Simulation summary

Si0.5Ge0.5(100)-(2×1), with one Cl on each dimer atom, reaction Cl* + PH2(tBu) → PH(tBu)* + HCl (PH2(tBu) = (tert-butyl)phosphine), 1.22 nm² cell by ωB97M-V//r2SCAN+rVV10 (remark: r2SCAN+rVV10 missed its lab check on barriers; one random arrangement of the alloy) => transition-state energy (relative to the separated reactants) 0.29 eV, largest barrier from a minimum on the path itself 0.73 eV
a-HfO<sub>2</sub> with a surface OH coverage of 6.7 per nm², reaction [C6H6O3P]* + HfCl4 → Cl* + [C6H6O3P]HfCl3* at a full inhibitor layer of phenylphosphonic acid (bound by PhPO3H2 + OH* → PC6H5O3* + H* + H2O; 3.3 per nm²), 1.19 nm² supercell by r2SCAN+rVV10 (remark: not checked against measurements; one patch of a glass that a learned potential made; the top may be a constrained point on the way into the layer; the top of the way in, as none of the reaction's own was located) => transition-state energy (relative to the separated reactants) -0.49 eV
hydroxylated wurtzite ZnO(0001) (5.6 bridging OH/nm²), reaction O-[C3H9Si]* + HfCl4 → O-HfCl3* + [C3H9Si]Cl at a full inhibitor layer of (dimethylamino)trimethylsilane (bound by SiMe3(NMe2) + H* → SiC3H9* + C2H7N; 2.8 per nm²), less one molecule per cell,, 1.44 nm² supercell by HSE06-D3(BJ)//r2SCAN+rVV10 (remark: not checked against measurements; an unconfirmed saddle; the polar slab has an unscreened field) => transition-state energy (relative to the separated reactants) -1.40 eV, activation barrier (from the adsorbed state) 2.50 eV
clean molybdenum (110) surface, reaction [C4H9S]* + Si(OH)(OtBu)3 → OH* + [C4H9S]Si(OtBu)3 (Si(OH)(OtBu)3 = tris(tert-butoxy)(hydroxy)silane) at a full inhibitor layer of butanethiol (bound by BuSH → C4H9S* + ½ H2; 5.9 per nm²), 1.54 nm² supercell by optB88-vdW//r2SCAN+rVV10 (remark: not checked against measurements; a surface atom is drawn up, over an unknown barrier; an inhibitor lifts off the surface, over an unknown barrier; from a constrained structure, not a true saddle) => transition-state energy (relative to the separated reactants) 7.92 eV, activation barrier (from the adsorbed state) 8.81 eV
clean ruthenium (0001) surface, reaction Hf(NMe2)4 → C8H23HfN4* + H* (by C-H scission; Hf(NMe2)4 = tetrakis(dimethylamido)hafnium) at a full inhibitor layer of diethyl disulfide (bound by Et2S2 → 2 C2H5S*; 2.5 per nm²), 1.57 nm² supercell by r2SCAN+rVV10 (remark: not checked against measurements; the inhibitors move aside, over an unknown barrier) => transition-state energy (relative to the separated reactants) 0.52 eV, activation barrier (from the adsorbed state) 1.21 eV, shift of the transition-state energy by the inhibitor (inhibited less uninhibited surface, each at its best site) 4.10 eV, reaction energy (from the separated reactants to the adsorbed products) 0.24 eV
clean cobalt (0001) surface, reaction [C2H5O]* + MoCl5 → Cl* + [C2H5O]MoCl4* at a full inhibitor layer of ethanol (bound by EtOH → C2H5O* + ½ H2; 5.4 per nm²), 1.47 nm² supercell by r2SCAN+rVV10 (remark: not checked against measurements; the top may be a constrained point on the way into the layer) => transition-state energy (relative to the separated reactants) -1.51 eV
bare Cu(111), reaction [C4H11O3Si]H* + Hf(NMe2)4 → [C4H11O3Si]Hf(NMe2)3* + HNMe2 (Hf(NMe2)4 = tetrakis(dimethylamido)hafnium) at a full inhibitor layer of butyltrihydroxysilane (bound by Si(nBu)(OH)3 → SiC4H11O3* + ½ H2; 5.4 per nm²), 1.48 nm² cell by optB88-vdW//r2SCAN+rVV10 (remark: not checked against measurements; from a constrained structure, not a true saddle; the reference layer relaxed to a lower form) => transition-state energy (relative to the separated reactants) 3.88 eV, activation barrier (from the adsorbed state) 4.60 eV
a-SiO<sub>2</sub> with a surface OH coverage of 4.1 per nm², reaction O-[C3H9Si]* + Ni(dmap)2 → O-Ni(dmap)* + [C3H9Si]dmap (Ni(dmap)2 = bis(1-dimethylamino-2-propoxo)nickel) at a full inhibitor layer of (dimethylamino)trimethylsilane (bound by SiMe3(NMe2) + H* → SiC3H9* + C2H7N; 2.8 per nm²), less one molecule per cell,, 1.45 nm² supercell by ωB97M-V//r2SCAN+rVV10 (remark: not checked against measurements; one patch of a glass that a learned potential made; the slab has a lower form) => transition-state energy (relative to the separated reactants) 1.62 eV, activation barrier (from the adsorbed state) 2.68 eV, reaction energy (from the separated reactants to the separated products) 1.35 eV
clean tungsten (110) surface, reaction Hf(NMe2)4 → C8H23HfN4* + H* (by C-H scission; Hf(NMe2)4 = tetrakis(dimethylamido)hafnium) at a full inhibitor layer of 1-octanethiol (bound by OctSH → C8H17S* + ½ H2; 6.1 per nm²), less one molecule per cell,, 1.48 nm² supercell by r2SCAN+rVV10 (remark: not checked against measurements; from a constrained structure, not a true saddle; the inhibitors move aside, over an unknown barrier) => transition-state energy (relative to the separated reactants) 4.46 eV, activation barrier (from the adsorbed state) 5.03 eV, shift of the transition-state energy by the inhibitor (inhibited less uninhibited surface, each at its best site) 8.08 eV
amorphous Si<sub>3</sub>N<sub>4</sub> bearing 4.3 fluorine atoms and 4.3 NH groups per square nanometer, reaction N-H* + Ru(PhEt)(Et-chd) → N-Ru(Et-chd)(PhEt·H)* (Ru(PhEt)(Et-chd) = (1-ethyl-1,4-cyclohexadiene)(ethylbenzene)ruthenium), 1.16 nm² supercell by ωB97M-V//r2SCAN+rVV10 (remark: r2SCAN+rVV10 missed its lab check on barriers; a higher saddle may lie on the way; a lower path may exist; its edge-sharing tetrahedra may be unusually reactive; one patch of a glass that a learned potential made; the slab has a lower form) => transition-state energy (relative to the separated reactants) 1.70 eV
bare TiN(100), reaction [C2H5O]* + Mo(CO)6 → [C2H5O]Mo(CO)5* + CO at a full inhibitor layer of ethanol (bound by EtOH → C2H5O* + ½ H2; 6.7 per nm²), 1.78 nm² cell by r2SCAN+rVV10 (remark: not checked against measurements; from a constrained structure, not a true saddle) => transition-state energy (relative to the separated reactants) 3.77 eV
clean platinum (111) surface, reaction [C2H3O2]* + MoO2Cl2 → Cl* + [C2H3O2]MoO2Cl* at a full inhibitor layer of acetic acid (bound by AcOH → C2H3O2* + ½ H2; 7.2 per nm²), 1.67 nm² supercell by r2SCAN+rVV10 (remark: not checked against measurements) => transition-state energy (relative to the separated reactants) 0.95 eV, activation barrier (from the adsorbed state) 1.57 eV
a-Al<sub>2</sub>O<sub>3</sub> with a surface OH coverage of 7.2 per nm², reaction [C6H5FN]* + MoCl5 → Cl* + [C6H5FN]MoCl4 at a full inhibitor layer of FC6H4NH2 (bound by FC6H4NH2 + OH* → C6H5NF* + H2O; 3.6 per nm²), less one molecule per cell,, 1.11 nm² supercell by r2SCAN+rVV10 (remark: not checked against measurements; from a constrained structure, not a true saddle; one patch of a glass that a learned potential made; the products lie above the transition state; the slab has a lower form) => transition-state energy (relative to the separated reactants) -0.49 eV
clean rhodium (111) surface, reaction MoO2Cl2 → MoOCl2* + O* at a full inhibitor layer of aniline (bound by aniline → C6H6N* + ½ H2; 3.0 per nm²), 0.99 nm² supercell by rev-vdW-DF2//r2SCAN+rVV10 (remark: not checked against measurements; an unconfirmed saddle; its electronic state is in doubt; r2SCAN+rVV10's magnetism here may be an artefact) => transition-state energy (relative to the separated reactants) 0.55 eV, activation barrier (from the adsorbed state) 1.42 eV, shift of the transition-state energy by the inhibitor (inhibited less uninhibited surface, each at its best site) 1.63 eV
uncovered cubic TaN(100) in a distorted form, reaction Hf(NMe2)4 → Hf(NMe2)3* + NMe2* (Hf(NMe2)4 = tetrakis(dimethylamido)hafnium) at a full inhibitor layer of ethanol (bound by EtOH → C2H5O* + ½ H2; 7.8 per nm²), 1.54 nm² supercell by rev-vdW-DF2//r2SCAN+rVV10 (remark: not checked against measurements; a structure isn't fully relaxed; from a constrained structure, not a true saddle; its electronic state is in doubt; the ideal slab's distortion is peculiar to this cell; the inhibitors move aside, over an unknown barrier) => transition-state energy (relative to the separated reactants) 4.37 eV, activation barrier (from the adsorbed state) 4.87 eV, shift of the transition-state energy by the inhibitor (inhibited less uninhibited surface, each at its best site) 6.86 eV
wz-CoO(0001) with 5.7 bridging OH nm⁻², as a model of the native oxide on cobalt, reaction MoCl5 → MoCl4* + Cl* at a full inhibitor layer of butylphosphonic acid (bound by BuPO3H2 → PC4H10O3* + H*; 2.8 per nm²), 1.40 nm² supercell by r2SCAN+rVV10 (remark: not checked against measurements; from a constrained structure, not a true saddle) => transition-state energy (relative to the separated reactants) -0.89 eV, activation barrier (from the adsorbed state) 1.06 eV, shift of the transition-state energy by the inhibitor (inhibited less uninhibited surface, each at its best site) 3.20 eV
amorphous TiO2 with 4.1 OH per nm², reaction Mo(C6H6)2 → Mo(C6H6)* + C6H6, 1.46 nm² cell by optB88-vdW//r2SCAN+rVV10 (remark: r2SCAN+rVV10 missed its lab check on barriers; a lower path may exist; a spin crossing wasn't calculated; a structure isn't fully relaxed; one patch of a glass that a learned potential made; the saddle covers only part of the step; the saddle may be that of another motion) => transition-state energy (relative to the separated reactants) -0.36 eV
amorphous Ta<sub>2</sub>O<sub>5</sub> (4.7 OH/nm²) after O-H* + RuCp2 → O-Ru(C<sub>5</sub>H<sub>5</sub>)* + CpH, reaction Ru(C5H5)* + H2 → RuH(C5H5)* + H* (with that H on an atom that held the fragment), 1.27 nm² supercell by optB88-vdW//r2SCAN+rVV10 (remark: not checked against measurements; one patch of a glass that a learned potential made; the slab has a lower form) => transition-state energy (relative to the separated reactants) 0.84 eV, reaction energy (from the separated reactants to the adsorbed products) 0.06 eV
Si(100)-(2×1) with one Si–NH<sub>2</sub> and one Si–H per dimer and all Si–NH<sub>2</sub> sites along the same edge of the row, reaction [C4H9S]* + Hf(NMe2)4 → NMe2* + [C4H9S]Hf(NMe2)3 (Hf(NMe2)4 = tetrakis(dimethylamido)hafnium) at a full inhibitor layer of butanethiol (bound by BuSH + NH2* → C4H9S* + NH3; 3.4 per nm²), 1.18 nm² supercell by HSE06-D3(BJ)//r2SCAN+rVV10 (remark: not checked against measurements) => transition-state energy (relative to the separated reactants) 1.52 eV, activation barrier (from the adsorbed state) 2.21 eV, reaction energy (from the separated reactants to the adsorbed products) -1.01 eV, reaction energy (from the separated reactants to the separated products) 0.04 eV
hydroxylated (-111) surface of monoclinic ZrO<sub>2</sub>, with 4.5 bridging OH groups per nm², reaction O-H* + HfCl4 → O-HfCl3* + HCl at a full inhibitor layer of (dimethylamino)trimethylsilane (bound by SiMe3(NMe2) + H* → SiC3H9* + C2H7N; 3.0 per nm²), 1.33 nm² supercell by optB88-vdW//r2SCAN+rVV10 (remark: not checked against measurements; from a constrained structure, not a true saddle; the top may be a constrained point on the way into the layer) => transition-state energy (relative to the separated reactants) 1.06 eV, shift of the transition-state energy by the inhibitor (inhibited less uninhibited surface, each at its best site) 3.17 eV